Computed values

Calculations on ordered CaMg<sub>5</sub>Al<sub>0.5</sub>Ga<sub>1.5</sub> in No. 5 with HSE06 (remark: doubtful: the cell and its end members may not have kept one structure) yield an energy of mixing from CaMg5Ga2 and CaMg5Al2 in the Immm structure of 3.678 meV/atom. Calculations on CaMg<sub>5</sub>AlGa in No. 15 with BEEF-vdW (remark: doubtful: it includes the strain energy of another functional's geometry) yield an energy of mixing from CaMg5Ga2 and CaMg5Al2 in the Immm structure of 7.251 meV/atom.